DFT-PBEsol gives PdFeOTe [P4/nmm] an a-axis lattice constant of 3.871 angstrom, a lattice parameter c of 8.283 angstrom, a ρ of 8.183 g/cm3, an average nearest-neighbour interatomic distance of 2.332 angstrom and a shortest nearest-neighbor distance of 1.937 angstrom.